Calculated properties

CaSrBa2 (11-20) (R3m), 4.2 Å film
functional: HSE06
remark: doubtful: the cells may differ in a second way, such as a distortion that only some of them made, so their differences needn't come from the stated change
N(E) within ~0.2 eV of EF: 1.671 states/eV per atom

Hf5Ti2C7 (P-1), Zr substituting for Hf (site 3 of 3), 1 in 10
functional: optB88-vdW
N(E) within ~0.4 eV of EF: 0.153 states/eV per atom

USeO5 (P21/m), N substituting for O (site 1 of 3), 1 in 20
functional: rVV10
unit cell dimension a: 4.277 Å
lattice constant b: 9.486 Å
unit-cell edge length c: 5.327 Å
d_avg (doped site to nearest atom): 1.832 Å
per-atom volume change ΔV/V0: 0.125 %

In3Pd4MgBa2 (C222), substitutional La impurity at the Ba site, 1 in 6
functional: r2SCAN
unit cell dimension a: 6.726 Å
lattice constant b: 6.762 Å
unit-cell edge length c: 10.67 Å
average of the 18 shortest interatomic distances from the doping site: 3.609 Å
per-atom volume change ΔV/V0: -1.192 %

Cd2SiO4 (Fddd), (001) surface, 14.8 Å film
functional: PBEsol
valence band maximum below the vacuum level: 6.82 eV

Mg2RaS3 (Immm)
functional: r2SCAN
mh* (harmonic average over directions): 0.525 m_e

TiV2Si6 (C222), (001) surface, 19.1 Å film
functional: HSE06
theoretical band gap Eg: 0.00 eV

IrSr3LiO6 (R-3c), substitutional La impurity at the Sr site, 1 in 12
functional: r2SCAN
remark: doubtful
substitutional energy: -2.29 eV

Al8P3As4Sb (Pm), neutral missing P atom (site 2 of 3), 64-atom cell, from the pure elements
functional: PBEsol
E_form: 3.57 eV

Sc2S (P4/nmm), (110) surface, 10.2 Å film
functional: HSE06
vacuum work function: 3.02 eV

VTi2Ge6 (001) (C222), 20.0 Å film
functional: WC
vacuum work function: 3.98 eV

BiPS (P1)
functional: r2SCAN+rVV10
remark: doubtful: the cells may differ in a second way, such as a distortion that only some of them made, so their differences needn't come from the stated change
theoretical band gap Eg: 0.69 eV

Ta2Mo5 (R-3m), (0001) surface, 19.3 Å film
functional: r2SCAN
N(E) within ~0.2 eV of EF: 0.570 states/eV per atom

In6NiCuPd4 (I4/mmm)
functional: HSEsol
theoretical band gap Eg: 0.00 eV

PtBaTeO6 (11-20) (P312), 10.5 Å film
functional: HSE06
remark: doubtful: the cells may differ in a second way, such as a distortion that only some of them made, so their differences needn't come from the stated change
theoretical band gap Eg: 2.48 eV

spodumene (AlLiSi2O6), (001)-oriented surface, 7.4 Å film
functional: HSE06
theoretical band gap Eg: 4.84 eV

Al3GaIn3P7 (Cm), neutral missing P atom (site 7 of 7), 42-atom cell
functional: r2SCAN
remark: doubtful: the moment doesn't fit the electron count, so bands are partly filled on this k-mesh
theoretical electronic gap between occupied and empty levels: 0.000 eV
theoretical widest gap in the density of states around EF: 0.203 eV

AuAgK2Te2 (11-20) (P-6m2), 7.0 Å film
functional: WC
remark: doubtful: it includes the strain energy of another functional's geometry
surface energy σ: 0.41 J/m^2

Ni2Mg (Fd-3m), substitutional Mn impurity at the Ni site, 1 in 16
functional: HSEsol
N(E) within ~0.4 eV of EF: 0.287 states/eV per atom
electron spin polarization in an energy window around EF: -2.52 %
largest local magnetic moment (spin contribution): 3.868 μ_B

gadolinium orthotantalate (P2/c), substitutional Lu impurity at the Gd site, 1 in 4
functional: PBEsol
total magnetization of the cell: 21 μ_B
largest local magnetic moment (spin contribution): 6.799 μ_B

Ru5Hf4Y (101) (P4/mmm), 12.7 Å film
functional: r2SCAN
surface energy σ: 2.68 J/m^2

Hf3SrN4 (P6_3/mmc), substitutional As impurity at the N site (6-fold site), 1 in 24
functional: HSE06
remark: doubtful: it includes the strain energy of another functional's geometry
substitutional energy: 3.99 eV

gamma-Ta2Ba4O9 (P6_3/m), substitutional Bi impurity at the Ba site (site 3 of 3), 1 in 8
functional: DD-RSH-CAM
theoretical electronic gap between occupied and empty levels: 2.584 eV
total magnetization of the cell: 1 μ_B
largest local magnetic moment (spin contribution): 0.459 μ_B

La3Ba5S8 (R-3m), substitutional Br impurity at the S site (next to 4 Ba and 2 La), 1 in 16
functional: PBEsol
substitutional energy: 0.92 eV

Al5Ru6Ti (I4/mmm), neutral missing Ru atom (next to 6 Al and 2 Ti), 24-atom cell
functional: r2SCAN
remark: doubtful
N(E) within ~0.4 eV of EF: 0.611 states/eV per atom

CuRu4Ta3 (Pmmm)
functional: r2SCAN
unit cell dimension a: 3.230 Å
lattice constant b: 4.309 Å
unit-cell edge length c: 8.631 Å

TaHfVC3 (P3m1), neutral Ta-on-vanadium antisite (site 2 of 2), 48-atom cell
functional: r2SCAN
N(E) within ~0.4 eV of EF: 0.324 states/eV per atom

Zr6PdSe2, (10-10) film, about 13 Å thick (on the ordered crystal's own axes), with Ti for the outermost Zr
functional: HSE06
theoretical band gap Eg: 0.00 eV

Cr3Rh7 (C2/m), (100) surface, 13.2 Å film
functional: vdW-DF-cx
remark: not the ground state; doubtful: it includes the strain energy of another functional's geometry
surface energy σ: 3.01 J/m^2

Al2NbTi5C4 (P-3m1), substitutional Pb impurity at the Al site, 25% Pb
functional: r2SCAN
unit cell dimension a: 3.114 Å
unit-cell edge length c: 18.73 Å
average of the 12 shortest interatomic distances from the doping site: 3.068 Å
per-atom volume change ΔV/V0: 1.980 %

Mn5Nb4Ta (101) (P4/mmm), 11.9 Å film
functional: r2SCAN+SOC
N(E) within ~0.2 eV of EF: 0.562 states/eV per atom

Zn6Cd2SeS5Te2 (Cm)
functional: r2SCAN
average volume per atom: 23.5 A^3/atom